DFT results

tetragonal VCo3Pt12 (#123) by r²SCAN => mean atomic volume 14.6 Å³ per atom